A neutral Pd vacancy (next to 4 Pd and 8 Pt) in IrPt4Pd3 (C2/m) (32-atom cell, from the pure elements) was studied in DFT (r2SCAN), where its formation energy equals 1.05 eV.

Within hybrid DFT (HSE06), a Fe dopant on a Co site in CaCo2BP (I4mm) (1 in 10) is found to have a substitution energy of 0.87 eV.

Within OFR2, a neutral He interstitial in Ti3Ni4As4 (I-42m) (33-atom cell, from the pure elements) (remark: doubtful: it includes the strain energy of another functional's geometry) is found to have a formation energy of 0.87 eV.

Within r2SCAN+D3(BJ)-ATM, BaAs3(001) (P2_1/c) (8.5 Å film) is found to have an electron affinity of 3.25 eV.

ScZr4In(010) (Cmmm) (21.2 Å film) was studied in HISS, where its theoretical band gap equals 0.00 eV.

Within DFT (LDA), the neutral Ga vacancy (site 4 of 6) in Ga6PAs4Sb (Pmm2) (24-atom cell) is found to have a theoretical gap between filled and empty levels of 0.000 eV.

Within vdW-DF3-opt1, a (110) film of MgAuIn (about 9 Å thick, with Cu for the outermost Au) is found to have a work function of 4.10 eV.

Within r2SCAN+D3(BJ), 1T-titanium(IV) sulfide is found to have a lattice constant a of 3.403 Å and a lattice constant c of 5.700 Å. Experiment gives TiS2 (P-3m1) a = 3.405 Å (CdI2 type).

RuNiAl12 (Amm2) was studied in OFR2, where its density of states within about 0.4 eV of the Fermi level equals 0.395 states/eV per atom.

A Cl dopant on a Te site (site 7 of 8) in Cd3Zn5Te8 (P1) (1 in 16) was studied in DFT (PBEsol), where its theoretical widest gap near the Fermi level equals 0.684 eV and its theoretical gap between filled and empty levels equals 0.000 eV.

A neutral native Ga interstitial in Zr4AuGa (P4/mcc) (24-atom cell) was studied in r2SCAN+SOC, where its density of states within about 0.4 eV of the Fermi level equals 0.919 states/eV per atom.

Within DD-PBE0, Na4AgCl5 (C2/m) is found to have a theoretical widest gap near the Fermi level of 6.144 eV and a theoretical gap between filled and empty levels of 6.144 eV.

Within PBEsol+DMFT, HfZr2Ti5N4 (Pmm2) is found to have a largest lasting moment of a d shell in the paramagnet of 0.110 μB and a largest instantaneous moment of a d shell of 1.554 μB.

Within DFT (r2SCAN), Cs2ZnSnTe4 (I-42m) is found to have a hole mass (harmonic mean over directions) of 0.569 m_e, a shear modulus (Hill average) of 9.67 GPa, a Young's modulus (Hill average) of 24.41 GPa, an elastic constant C11 of 28.27 GPa, an elastic constant C12 of 10.26 GPa and an elastic constant C13 of 6.84 GPa.

Ti6Mo2SiC3 (C2) was studied in DFT (r2SCAN), where its lattice constant a equals 10.31 Å, its lattice constant b equals 6.313 Å and its lattice constant c equals 6.631 Å.

Cd substituting for Cu in 2H-CuAlO2 (P63/mmc) (1 in 8) was studied in DFT (PBEsol), where its substitution energy equals 1.32 eV.

YRuGa3 (Pm-3m) was studied in hybrid DFT (HSE06), where its density of states within about 0.4 eV of the Fermi level equals 0.330 states/eV per atom.

Within DFT (r2SCAN), CuZnAs(11-20) (P6_3mc) (6.2 Å film) is found to have a mean distance to the nearest neighbour of 2.377 Å, a distance between the film's outermost nuclei of 4.696 Å and a shortest distance between two atoms of 2.343 Å.

A S dopant on an O site (site 2 of 5) in Y3WO7 (C222_1) (1 in 28) was studied in vdW-DF2, where its density of states within about 0.4 eV of the Fermi level equals 0.083 states/eV per atom.

The (100) surface of orthorhombic LuFeO3 (Pnma) (5.5 Å film) was studied in DFT (r2SCAN), where its surface energy equals 1.34 J/m².

The (100) surface of Cs2TiClBr5 (I4mm) (14.9 Å film) was studied in DFT (LDA), where its electron affinity equals 5.10 eV.

VW5Mo6(001) (Immm) (19.9 Å film) was studied in r2SCAN+SOC, where its work function equals 4.72 eV.

Within hybrid DFT (HSE06), MnRuNiAl (F-43m) (remark: doubtful: it includes the strain energy of another functional's geometry) is found to have a formation energy of -0.53 eV per atom.

The (110) surface of TiNbMnRu (F-43m) (8.6 Å film) was studied in r2SCAN+rVV10 (remark: doubtful: a missing or small moment may come from starting with too little spin, or none), where its surface energy equals 3.16 J/m².

LaYTaNbO8 (C2) was studied in DFT (PBEsol), where its theoretical band gap equals 3.63 eV.

Within DFT (r2SCAN), the neutral Al vacancy in a sheet of AlSCl (36-atom cell) (remark: doubtful) is found to have a net spin moment of the cell of 3 μB and a largest spin moment on one atom of 0.733 μB.

Within DFT (r2SCAN), barium triselenide(001) (Cmcm) (14.6 Å film) is found to have an electron affinity of 3.79 eV.

Within SCAN+rVV10, an As dopant on a Se site in Ga2SSeTe (Cc) (1 in 6) (remark: doubtful: it includes the strain energy of another functional's geometry) is found to have a substitution energy of 1.71 eV.

Ir4Co6NiPtAl4 (Fmmm) was studied in SOGGA, where its theoretical band gap equals 0.00 eV.

Within DFT (r2SCAN), SrNbO3(001) (Pnma) (8.5 Å film) is found to have a mean distance to the nearest neighbour of 2.076 Å, a distance between the film's outermost nuclei of 7.643 Å and a shortest distance between two atoms of 1.845 Å.

Within PET-OMat-S (machine-learned potential), the neutral Ge vacancy (site 2 of 6) in Sn2SiGe3 (P1) (24-atom cell, from the pure elements) is found to have a formation energy of 2.02 eV.

Hg2Zn6SeS7 (P1) (middle pair) was studied in r2SCAN+SOC (remark: doubtful: it includes the strain energy of another functional's geometry), where its interaction energy of the pair (negative for attraction) equals 0.069 eV.